DFT results

* FeGa2Al6 (P-62m): r2SCAN+rVV10 largest local moment 0.92 μB, saturation magnetization 0.00 T, abs((N_↑ − N_↓)/(N_↑ + N_↓)) at E_F 0.00 %, E(lowest non-FM order) − E(FM) -18 meV per magnetic atom
* Cu3Au-type Ni3Pt(111): r²SCAN E_vac − E_F 4.91 eV
* ZnAl3 (Pm-3m): r²SCAN crystal density 3.87 g/cm³, energy above the convex hull of competing phases 41 meV atom⁻¹, E_coh 3.02 eV/atom, density of states at the Fermi level 0.35 per eV per atom
* Ra4MnTiO8 (Cmmm): r2SCAN+U volume per atom 16.0 A^3/atom
* zinc aluminate spinel(100) (Fd-3m): r²SCAN ionization potential 6.10 eV
* LiBe4P3 (Cmcm): HSE06 volume per atom 13.2 A^3/atom
* ZnFeSn2O6 (P1): r2SCAN+U crystal density 6.51 g/cm³, energy above the convex hull of competing phases 42 meV atom⁻¹
* LuWN2 (Pnma): Boltzmann equation in r2SCAN+rVV10 proportion of κ_L due to wave-like phonon tunnelling at 300 K (Boltzmann equation, r2SCAN) 0.60 %, mean relative phonon linewidth at 300 K (BTE, r2SCAN) 0.54 %
* 2H-barium nickel trioxide: a fit to the RPA's screening (on r2SCAN's bands) range-separation parameter of the model dielectric function 1.40 Å⁻¹
* HfZrO (P21/c), (30-2) surface: r²SCAN surface energy γ 2.03 J/m^2
* zinc blende beryllium selenide (F-43m): r2SCAN's bands fitted to HSE06's (with spin-orbit coupling) E_g used (HSE06+SOC) 3.32 eV
* Co2ZrO6 (P-31m), double counting: following, bands: pbesol, kelvin: 600, wavelength: 5000: PBEsol+DMFT at 600 K with no U on the anions, paramagnetic, from the conductivity under 0.5 eV DMFT plasma frequency from the optical conductivity below 0.5 eV 2.40 eV
* InSI (I41/a): HSE06, of the electrons alone, at long wavelengths index of refraction 1.895, refractive index anisotropy (Δn) 0.073
* ullmannite-type BiIrS: r2SCAN's bands fitted to HSE06's (with spin-orbit coupling) E_g used (HSE06+SOC) 1.20 eV
* potassium vanadium trioxide (Pbcm): r²SCAN E_f -2.54 eV/atom [expt.: formation enthalpy -1170 kJ/mol, or -2.425 eV/atom (orthorhombic)]
* Mg2Te3O8 (C2/c), temperature: 300, mass of: Mg, mass: 65.4: Boltzmann equation in r2SCAN, with Mg's mass set to 65.4 directionally averaged κ_L at 300 K from the r2SCAN phonon BTE with one element's mass altered 2.98 W m⁻¹ K⁻¹, largest principal value of the r2SCAN BTE lattice thermal conductivity tensor at 300 K with the mass of one element artificially altered 3.68 W m⁻¹ K⁻¹, r2SCAN BTE phonon thermal conductivity κ_ph in the direction of poorest heat conduction at 300 K, with one element assigned a different mass 2.63 W m⁻¹ K⁻¹, ratio of maximum to minimum directional lattice thermal conductivity at 300 K from the Boltzmann transport equation with r2SCAN and an altered atomic mass for one element 1.40, orientationally averaged lattice thermal conductivity κ_l at 300 K with monoisotopic elements and mass substitution on one species (Peierls–Boltzmann equation, r2SCAN) 3.00 W m⁻¹ K⁻¹, mean phonon Γ/ω at 300 K (r2SCAN BTE, atomic mass of one species altered) 2.40 %